Simulation summary

Crystal & Space group & System & Functional & Remark & Result \\
\hline
Al$_{7}$InN$_{8}$ & No. 8 & Ir$_{Al}$, ordered-alloy cell, site 4b, N coordination number 4, mean interatomic distance to these N atoms 1.90 Å & DD-RSH-CAM & - & ZPL (e⁻ capture at q = +1) 2.78 eV; relaxation energy for electron capture in charge state +1 0.75 eV; average phonon energy for electron capture in charge state +1 84 meV; Huang–Rhys factor S (lower bound, electron capture, q = +1) 8.9; classical NMP barrier (e⁻ capture, initial charge state +1) 1.38 eV; photoluminescence peak energy for radiative recombination of a conduction-band electron with the defect in charge state +1 2.03 eV \\
a-SiO$_{2}$ terminated by OH at an areal density of 4.1 nm⁻² & - & band of the rock of CH3 bonded to Si (the 2nd highest in wavenumber of 3 such; one mode per cell) at the reacting site after the step O-H* + SiMe3(NMe2) → O-SiMe2(NMe2)* + CH4, 1.5 nm² surface cell & rev-vdW-DF2 & not checked against measurements; one small patch, and a learned potential made the glass; the product may have lower forms & surface-normal component of the infrared intensity per cell 2.3 km/mol \\